DFT results

HSE06 + transition-state theory with r2SCAN prefactors run on H interstitial in amorphous In-Ga-Zn-O (In:Ga:Zn = 1:3:2), 168-atom model no. 3 (remark: a learned potential made the glass; the activation energy is too high, to judge by measurements) finished: log10 D (cm²/s) at 100 °C, q = +1 = -24.4, log10 D (cm²/s) at 200 °C, q = +1 = -19.6, log10 D (cm²/s) at 300 °C, q = +1 = -16.4, log10 D (cm²/s) at 400 °C, q = +1 = -14.2
r2SCAN + transition-state theory run on V_O in low-density a-InGaZnO₄ (5.53 g/cm³), 168-atom model no. 6 (remark: a learned potential made the glass; not checked against measurements) finished: log10 D (cm²/s) at 100 °C, q = +2 = -17.6, log10 D (cm²/s) at 200 °C, q = +2 = -14.2, log10 D (cm²/s) at 300 °C, q = +2 = -12.0, log10 D (cm²/s) at 400 °C, q = +2 = -10.5
HSE06 (relaxed in HSE06) + transition-state theory with r2SCAN prefactors run on O-vacancy defect in a-In-Ga-Zn-O of metal composition In:Ga:Zn = 3:1:2 (atomic), 168-atom model no. 2 (remark: a learned potential made the glass; not checked against measurements) finished: log₁₀(D / cm² s⁻¹) at 100 °C for EF = E_CBM, including trapping at q = 0 = -21.2, log₁₀(D / cm² s⁻¹) at 200 °C for EF = E_CBM, including trapping at q = 0 = -17.2, log₁₀(D / cm² s⁻¹) at 300 °C for EF = E_CBM, including trapping at q = 0 = -14.6, log₁₀(D / cm² s⁻¹) at 400 °C for EF = E_CBM, including trapping at q = 0 = -12.8
DD-PBE0 + transition-state theory with r2SCAN prefactors run on O-vacancy defect in a-In-Ga-Zn-O of metal composition In:Ga:Zn = 2:3:1 (atomic), 174-atom model no. 8 (remark: a learned potential made the glass; not checked against measurements; corrected for the glass's own relaxation) finished: log10 D (cm²/s) at 100 °C, q = +2 = -16.7, log10 D (cm²/s) at 200 °C, q = +2 = -13.6, log10 D (cm²/s) at 300 °C, q = +2 = -11.6, log10 D (cm²/s) at 400 °C, q = +2 = -10.2
HSE06 (relaxed in HSE06) + transition-state theory with r2SCAN prefactors run on V_O in a-Ga-Zn-O (Ga:Zn = 1:5), 150-atom model no. 1 (remark: a learned potential made the glass; not checked against measurements; the highest saddle's energy is only estimated) finished: log₁₀(D / cm² s⁻¹) at 100 °C for EF = E_CBM, including trapping at q = 0 = -21.5, log₁₀(D / cm² s⁻¹) at 200 °C for EF = E_CBM, including trapping at q = 0 = -17.3, log₁₀(D / cm² s⁻¹) at 300 °C for EF = E_CBM, including trapping at q = 0 = -14.6, log₁₀(D / cm² s⁻¹) at 400 °C for EF = E_CBM, including trapping at q = 0 = -12.7
HISS + transition-state theory with r2SCAN prefactors run on V_O in a-In-Zn-O (In:Zn = 1:5), 150-atom model no. 4 (remark: a learned potential made the glass; not checked against measurements; the highest saddle's energy is only estimated) finished: log10 D (cm²/s) at 100 °C, q = +2 = -17.9, log10 D (cm²/s) at 200 °C, q = +2 = -14.2, log10 D (cm²/s) at 300 °C, q = +2 = -11.9, log10 D (cm²/s) at 400 °C, q = +2 = -10.3
HISS + transition-state theory with r2SCAN prefactors run on an O vacancy in amorphous In-Ga-Zn oxide (In:Ga:Zn = 5:1:6), 162-atom sample no. 3 (remark: a learned potential made the glass; not checked against measurements; the highest saddle's energy is only estimated; corrected for the glass's own relaxation) finished: log10 D (cm²/s) at 100 °C, q = +2 = -22.2, log10 D (cm²/s) at 200 °C, q = +2 = -18.0, log10 D (cm²/s) at 300 °C, q = +2 = -15.3, log10 D (cm²/s) at 400 °C, q = +2 = -13.4
HISS + transition-state theory with r2SCAN prefactors run on H interstitial in amorphous In-Ga-Zn-O (In:Ga:Zn = 2:1:1), 171-atom model no. 2 (remark: a learned potential made the glass; the activation energy is too high, to judge by measurements) finished: log10 D (cm²/s) at 100 °C, q = +1 = -17.4, log10 D (cm²/s) at 200 °C, q = +1 = -14.1, log10 D (cm²/s) at 300 °C, q = +1 = -12.0, log10 D (cm²/s) at 400 °C, q = +1 = -10.5